Simulation summary

## SnGeSe2 in R-3m, +3.6% uniaxial strain along [11-20], other dimensions held
GGA-PBEsol results
remark: without LO-TO splitting
highest phonon wavenumber at q = 0 (without LO–TO splitting): 150 cm^-1

## TiSi₂C₃ in I-4m2, no. 119, -1% biaxial strain in the (001) plane
GGA-PBE results
average volume per atom: 11 Å3/atom

## Al₂GaBN₄ in P3m1, no. 156, at 6 GPa
optB88-vdW results
calculated lowest direct band-gap energy E_dir: 3.682 eV

## cubic ruthenium tetroxide, at 1 GPa
HSE06@PBE results
calculated lowest direct band-gap energy E_dir: 3.632 eV